DFT results

Crystal  Space group  Case  Method  E_vac − E_CBM [eV]
triclinic C10H8CoN6O4S2(111) surface  P-1  outermost layer H, subsurface CHO, CN (out of CHN) and CHN, from the bulk band edges  r2SCAN+rVV10  3.60
cubic YGaF6(100) surface  Fm-3m  outermost layer F, subsurface YGaF4, from the bulk band edges  hybrid DFT (HSE06)  2.79
delafossite cuprous chromite(01-12) surface  -  outermost layer O, subsurface CuCr, from the bulk band edges  r2SCAN+U  2.92
monoclinic CuF2  P21/c  (11-1) surface, ending in F over F and 2 Cu, from the bulk band edges  DFT (r2SCAN)  5.89
AgAlTeS  Cc  (11-1) surface, ending in Ag over S, from the bulk band edges  r2SCAN+rVV10  3.58
Sr3Mg2Cu2As4  P-3m1  (10-12) surface, ending in half a plane of Sr over Cu, from the bulk band edges  hybrid DFT (HSE06)  1.82
monoclinic Na2ZnB6O11(100) surface  C2/c  outermost layer a half layer of ZnO, subsurface O, from the bulk band edges  hybrid DFT (HSE06)  1.36
tetragonal Cd5TeS4(001) surface  I-4m2  outermost layer a half layer of Cd, subsurface Te, from the bulk band edges  r2SCAN+rVV10  4.29